Computed values

crystal & space group & method & electric field gradient V$_{zz}$ at S [×10²¹ V/m²] \\
\hline
tetragonal Y$_4$P$_3$S & I4/mmm & r2SCAN meta-GGA & -0.02 \\